{"formula": "Hg2GeSe4", "sg": "I-4", "experimental value": "band gap = 1.17 eV (low-temperature tetragonal)", "xc": "HSE06", "computed minimum vertical gap between the valence and conduction bands [eV]": 1.24}
{"formula": "W3Cr5", "sg": "Amm2", "xc": "PBEsol", "formation enthalpy [eV per atom]": 0.10}
{"formula": "Mg2InTaO6", "sg": "R3", "xc": "r2SCAN+rVV10", "magnetic moment per atom [μB/atom]": 0.00}
{"formula": "TiCu3Zn(151) slab", "sg": "Cmcm", "xc": "r²SCAN", "E_surf [J m-2]": 1.84}
{"formula": "Mn2Ga2Ge", "sg": "C2/m", "xc": "r²SCAN", "formation enthalpy [eV per atom]": -0.09}
{"formula": "TaNbN", "sg": "P4/nmm", "xc": "r²SCAN", "formation enthalpy [eV per atom]": -0.87}
{"formula": "TiCoRuAl", "sg": "F-43m", "xc": "r²SCAN", "volume per atom [A^3/atom]": 12.9}
{"formula": "Y5Al3C4(210) slab", "sg": "P4/mbm", "xc": "r2SCAN+rVV10", "E_surf [J m-2]": 1.68}
{"formula": "Sr2GaSnN(001) slab", "sg": "P2_1/m", "xc": "r²SCAN", "WF [eV]": 2.48}
{"formula": "ScNi3Si2", "sg": "C2/m", "xc": "r²SCAN", "mass density [g/cc]": 5.91, "energy above the convex hull of competing phases [meV per atom]": 6, "cohesive energy [eV per atom]": 5.30, "Fermi-level density of states [per eV per atom]": 0.50}
{"formula": "AgHg2AlS4", "sg": "I-42m", "xc": "DD-RSH-CAM with spin-orbit coupling", "computed energy band gap [eV]": 1.96}
{"formula": "LaZr4N5", "sg": "I4/m", "xc": "r²SCAN", "elastic shear modulus [GPa]": 129, "elastic modulus [GPa]": 324}
{"formula": "Sb3AsTe3", "sg": "R3m", "xc": "r2SCAN+rVV10", "incompressibility [GPa]": 40}
{"formula": "K2In2Te3", "sg": "C2/m", "xc": "r2SCAN+rVV10", "mass density [g/cc]": 4.40, "energy above the convex hull of competing phases [meV per atom]": -21, "cohesive energy [eV per atom]": 2.97}
{"formula": "Zr8O3N2", "sg": "R-3m", "xc": "r²SCAN", "incompressibility [GPa]": 189}
{"formula": "Bi12NiTa3O28", "sg": "P1", "xc": "HSE06", "computed energy band gap [eV]": 0.95}
{"formula": "lithium dysprosium double tungstate", "sg": "P2/c", "xc": "HSE06", "remark": "4f levels left out", "computed energy band gap [eV]": 5.08}
{"formula": "Ca3Ga2P4", "sg": "C2/c", "xc": "r2SCAN+rVV10", "volume per atom [A^3/atom]": 22.0}
{"formula": "SrFeSbO5", "sg": "Pbam", "xc": "HSE06", "computed energy band gap [eV]": 3.03}
{"formula": "Ag8Os(BC2N2)(BC4N4)7(CN)N", "sg": "P1", "xc": "r²SCAN", "mass density [g/cc]": 2.22, "energy above the convex hull of competing phases [meV per atom]": 628, "cohesive energy [eV per atom]": 5.53}
{"formula": "HfTa3N6", "sg": "Ia-3", "xc": "r²SCAN", "mass density [g/cc]": 11.30, "energy above the convex hull of competing phases [meV per atom]": 35, "cohesive energy [eV per atom]": 7.28, "Fermi-level density of states [per eV per atom]": 0.35}
{"formula": "Ga7Ti8RuF48", "sg": "P-1", "xc": "HSE06", "mass density [g/cc]": 3.58, "energy above the convex hull of competing phases [meV per atom]": 28}
{"formula": "CaPtBi2", "sg": "P4/nmm", "xc": "r2SCAN+rVV10", "mass density [g/cc]": 10.53, "energy above the convex hull of competing phases [meV per atom]": 63, "cohesive energy [eV per atom]": 3.93, "Fermi-level density of states [per eV per atom]": 0.40}
{"formula": "MgIr2Al", "sg": "Fm-3m", "case": "(110) surface", "xc": "r²SCAN", "E_surf [J m-2]": 2.29}
{"formula": "magnesium sesquicarbide", "sg": "C2/m", "xc": "G0W0 from r2SCAN", "computed G₀W₀ gap [eV]": 2.79}
{"formula": "YIrO4", "sg": "P2/c", "xc": "r²SCAN", "mass density [g/cc]": 7.67, "energy above the convex hull of competing phases [meV per atom]": 81, "cohesive energy [eV per atom]": 5.80, "Fermi-level density of states [per eV per atom]": 0.20}
{"formula": "BaMg11", "sg": "I4_1/amd", "xc": "r²SCAN", "incompressibility [GPa]": 34}
{"formula": "TlPrTe4", "sg": "P4/nbm", "xc": "HSE06", "remark": "4f levels left out", "computed energy band gap [eV]": 0.64}
{"formula": "Nb3SiC", "sg": "Cmcm", "case": "S interstitial (S_i)", "xc": "r²SCAN", "change in total cell magnetisation on addition of one sulfur atom [Bohr magnetons]": 0.00}
{"formula": "Zr6N(10-12) slab", "sg": "P-3m1", "xc": "r²SCAN", "WF [eV]": 3.63}
{"formula": "Ca3Ni2Sn3(010) slab", "sg": "Cmcm", "case": "non-spin-polarized", "xc": "r²SCAN", "E_surf [J m-2]": 0.60}
{"formula": "Y16RuW7O48", "sg": "P1", "xc": "r²SCAN", "remark": "the magnetic order is undecided", "largest atom-resolved magnetic moment [Bohr magnetons]": 0.97, "net magnetization [T]": 0.02, "FM stabilisation energy against the most favourable competing order [meV per magnetic atom]": 0.0}